DFT results

| crystal | symmetry | theory | remark | mixing enthalpy with respect to Fm-3m HfAgZn2 and Fm-3m HfAuZn2 [meV per atom] |
|---|---|---|---|---|
| Hf3Ag2AuZn6 | Immm | DFT-LDA | doubtful: it includes the strain energy of another functional's geometry | -1.035 |